Task: estimate the r2SCAN+U result for La2O6ScTi (P21/c).
Answer: nearest-neighbour bond length d(Ti–O) 2.04 Å, nearest-neighbour bond length d(Sc–O) 2.09 Å and nearest-neighbour bond length d(La–O) 2.40 Å

Task: estimate the r2SCAN result for KNaEuNbO5 (P4/nmm).
Answer: nearest-neighbour bond length d(Nb–O) 1.84 Å, nearest-neighbour bond length d(Na–O) 2.27 Å, nearest-neighbour bond length d(Eu–O) 2.45 Å and nearest-neighbour bond length d(K–O) 2.85 Å

Task: estimate the r2SCAN result for SrNb5O8 (P4/m).
Answer: nearest-neighbour bond length d(Nb–O) 2.06 Å and nearest-neighbour bond length d(Sr–O) 2.84 Å

Q: What does r2SCAN give for Ag2HgGeS4 (I-42m)?
A: The nearest-neighbour bond length d(Ge–S) is 2.24 Å, the nearest-neighbour bond length d(Ag–S) is 2.54 Å and the nearest-neighbour bond length d(Hg–S) is 2.59 Å.

Q: What does r2SCAN+rVV10 give for ReTe2 (P-1)?
A: The nearest-neighbour bond length d(Re–Te) is 2.59 Å.

Q: What does r2SCAN give for alpha-HC(NH2)2SnI3 (Amm2)?
A: The nearest-neighbour bond length d(N–H) is 1.01 Å, the nearest-neighbour bond length d(C–H) is 1.09 Å and the nearest-neighbour bond length d(Sn–I) is 3.02 Å.

Q: What does r2SCAN+rVV10 give for NpTe3 (Cmcm)?
A: The closest Te–Te contact distance is 3.08 Å and the nearest-neighbour bond length d(Np–Te) is 3.21 Å.

Task: estimate the r2SCAN+rVV10 result for PuBr3-type Br3Nd.
Answer: nearest-neighbour bond length d(Nd–Br) 2.91 Å

Q: What does r2SCAN+rVV10 give for GeHgTe (P3m1)?
A: The nearest-neighbour bond length d(Ge–Te) is 2.82 Å and the nearest-neighbour bond length d(Hg–Ge) is 2.95 Å.

Q: What does r2SCAN give for Na2O4Pd3 (Immm)?
A: The nearest-neighbour bond length d(Pd–O) is 2.04 Å and the nearest-neighbour bond length d(Na–O) is 2.35 Å.

Q: What does r2SCAN+U give for KFe(SO4)2 (C2/m)?
A: The nearest-neighbour bond length d(S–O) is 1.45 Å, the nearest-neighbour bond length d(Fe–O) is 1.97 Å and the nearest-neighbour bond length d(K–O) is 2.83 Å.

Q: What does r2SCAN give for KZnBe3F9 (P-6c2)?
A: The nearest-neighbour bond length d(Be–F) is 1.53 Å, the nearest-neighbour bond length d(Zn–F) is 2.02 Å and the nearest-neighbour bond length d(K–F) is 2.71 Å.

Q: What does r2SCAN+U give for garnet-type F12Fe2Li3Na3?
A: The nearest-neighbour bond length d(Li–F) is 1.84 Å, the nearest-neighbour bond length d(Fe–F) is 1.94 Å and the nearest-neighbour bond length d(Na–F) is 2.38 Å.

Q: What does r2SCAN give for BiClO2Pb (Cmcm)?
A: The nearest-neighbour bond length d(Bi–O) is 2.23 Å, the nearest-neighbour bond length d(Pb–O) is 2.44 Å and the nearest-neighbour bond length d(Pb–Cl) is 3.29 Å.

Task: estimate the r2SCAN result for Ag2CrF8 (P-1).
Answer: nearest-neighbour bond length d(Cr–F) 1.78 Å and nearest-neighbour bond length d(Ag–F) 2.11 Å

Task: estimate the r2SCAN+rVV10 result for CdMg2Se2Te (Cmc21).
Answer: nearest-neighbour bond length d(Mg–Se) 2.57 Å, nearest-neighbour bond length d(Cd–Se) 2.66 Å and nearest-neighbour bond length d(Mg–Te) 2.78 Å

Task: estimate the r2SCAN result for Sr2AlRuO6 (Fm-3m).
Answer: nearest-neighbour bond length d(Al–O) 1.90 Å, nearest-neighbour bond length d(Ru–O) 1.95 Å and nearest-neighbour bond length d(Sr–O) 2.72 Å

Q: What does r2SCAN give for NaO8Ta3 (Ibam)?
A: The nearest-neighbour bond length d(Ta–O) is 1.93 Å and the nearest-neighbour bond length d(Na–O) is 2.52 Å.

Task: estimate the r2SCAN+rVV10 result for Ba2S5ZnZr (Cmc21).
Answer: nearest-neighbour bond length d(Zn–S) 2.25 Å, nearest-neighbour bond length d(Zr–S) 2.47 Å and nearest-neighbour bond length d(Ba–S) 3.04 Å

Q: What does r2SCAN give for Mn2S4V (P-1)?
A: The nearest-neighbour bond length d(Mn–S) is 2.34 Å and the nearest-neighbour bond length d(V–S) is 2.45 Å.

Q: What does r2SCAN give for Cu2HgSe4Si (I-42m)?
A: The nearest-neighbour bond length d(Si–Se) is 2.31 Å, the nearest-neighbour bond length d(Cu–Se) is 2.41 Å and the nearest-neighbour bond length d(Hg–Se) is 2.69 Å.

Task: estimate the r2SCAN+rVV10 result for PdS3Si (C2/m).
Answer: nearest-neighbour bond length d(Si–S) 2.13 Å and nearest-neighbour bond length d(Pd–S) 2.33 Å

Q: What does r2SCAN give for Mg4P6N12Se (I-43m)?
A: The nearest-neighbour bond length d(P–N) is 1.63 Å, the nearest-neighbour bond length d(Mg–N) is 2.06 Å and the nearest-neighbour bond length d(Mg–Se) is 2.55 Å.

Task: estimate the r2SCAN result for Ba4O12Ru3Zr (R-3m).
Answer: nearest-neighbour bond length d(Ru–O) 1.98 Å, nearest-neighbour bond length d(Zr–O) 2.08 Å and nearest-neighbour bond length d(Ba–O) 2.82 Å